Simulation summary

Task: estimate the DFT (LDA) result for BaMgTe2 [P4/mmm, no. 123] (remark: doubtful: the cell and its end members may not have kept one structure).
Answer: energy of mixing from BaTe and MgTe in the Fm-3m structure 247.6 meV/atom